GGA-PBEsol predicts that CoZnPt2O4 in P2/m has a mean distance d_avg of the 6 nearest atoms from the Zn site of 2.014 angstrom.
GGA-PBE gives Zn6SSe5 in C2/m a mean distance d_avg of the 6 nearest atoms from the Zn site of 2.667 angstrom.
GGA-PBEsol gives Zn4SnSSe4 in C2/m a mean distance d_avg of the 6 nearest atoms from the Zn site of 2.652 angstrom.